Computed values

Task: estimate the RPBE result for a (221)-oriented surface of Ta2TcB2 (tantalum technetium boride) (No. 58).
Answer: RPBE molecular adsorption energy of N2 -1.18 eV

Q: What does RPBE give for a (001)-oriented surface of Pr4Bi2O (praseodymium bismuth oxide) (No. 139)?
A: The RPBE molecular adsorption energy of N2 is -0.35 eV.

Task: estimate the RPBE result for the (011) surface of Mg2Co2NiSi (Cmcm).
Answer: RPBE molecular adsorption energy of N2 -0.50 eV

Task: estimate the RPBE result for a (011)-oriented surface of LaNi2Zn3 intermetallic (No. 38).
Answer: RPBE molecular adsorption energy of N2 -0.39 eV

Task: estimate the RPBE result for a (001)-oriented surface of Ta6Ga2Ge9As (No. 5).
Answer: RPBE molecular adsorption energy of N2 -0.60 eV

Task: estimate the RPBE result for a (112)-oriented surface of Sc2CoNi2Si (scandium cobalt nickel silicide) (No. 63).
Answer: RPBE molecular adsorption energy of N2 -0.65 eV

Q: What does RPBE give for a (10-11)-oriented surface of alpha-B6O?
A: The RPBE molecular adsorption energy of N2 is -0.49 eV.

Task: estimate the RPBE result for the (0001) surface of Zr3Ru4Bi (R-3m).
Answer: RPBE molecular adsorption energy of N2 -0.92 eV